First-principles data

MoRh (R-3m) was studied in r²SCAN, where its N(E) within ~0.2 eV of EF equals 0.848 states/eV per atom and its Fermi-surface average of vF equals 6.333 10⁵ m/s.
Within WC, hexagonal NiB (No. 194) ((0001) biaxial strain, ε∥ = +3%, ε⊥ = 0) is found to have a N(E) within ~0.2 eV of EF of 0.579 states/eV per atom and a Fermi-surface average of vF of 3.688 10⁵ m/s.